1. the reaction Ru(Me-amd)2(CO)2(g) + 2/5 (CH3)3CNH2(g) → Ru(s) + 16/5 CH3NHCHCH2(g) + 2 CO(g) + 3/5 N2(g), Me-amd: N,N'-dimethylacetamidinate: rev-vdW-DF2 (remark: this method missed its lab check, putting depositions too far uphill) reaction free energy with each gas at 1 bar (300 °C) -0.23 eV